First-principles data

Crystal	Symmetry	Case	experiment	Theory	Result
Sr2GeO3	P1	-	-	r2SCAN	magnetic moment per atom 0.00 μB per atom
NiBTe3	R-3	-	-	r2SCAN	magnetic moment per atom 0.00 μB per atom
Mn3C2N	P-6m2	double counting: fixed, bands: pbesol, kelvin: 600	-	PBEsol+DMFT at 600 K with a fixed double counting	relative DMFT spectral weight of the magnetic ions at the poorer gap edge (taken as 0 for no gap or a gap set by a wide band) 0.00 %; site-averaged persistent magnetic moment μ_Mn in DMFT 0.36 μ_B
Bi2ZrO5	P-4	-	-	r²SCAN+rVV10	magnetic moment per atom 0.00 μB per atom
PIO4	I-4	-	-	diffusion Monte Carlo on cohesion (with LDA's fixed nodes)	E_coh (DMC) 3.85 eV/atom
SiP2O7	P6_3/m	-	-	r2SCAN	rigidity modulus 74 GPa; Young's modulus E 177 GPa
CoNi6Ga	P4/mmm	-	-	r2SCAN	rigidity modulus 98 GPa; Young's modulus E 254 GPa
Y4Mg4Co7Ir	Cmm2	-	-	PBEsol	compression modulus 81 GPa
ordered In0.5Al1.5O3	C2/c	-	-	HSE06	calculated minimum vertical gap between the valence and conduction bands 5.16 eV; mass per unit volume 4.64 g/cm³
ScMnSi2	Pmmn	-	-	r2SCAN	cell volume per atom 15.4 A^3/atom
MnB2	P6/mmm	-	formation enthalpy = -94.1 kJ/mol (hexagonal, 298.15 K)	revTPSS	heat of formation -0.38 eV/atom
Fe2Mo2O9	Cmc21	-	-	r²SCAN+U	rigidity modulus 29 GPa; Young's modulus E 66 GPa